Calculated properties

## FrNa$_{2}$Be$_{6}$(BO$_{3}$)$_{5}$ in #5
r²SCAN results
electron effective mass: 0.54 m_e

## NaCoInF6 in P-31c
r2SCAN+U results
electron effective mass: 0.63 m_e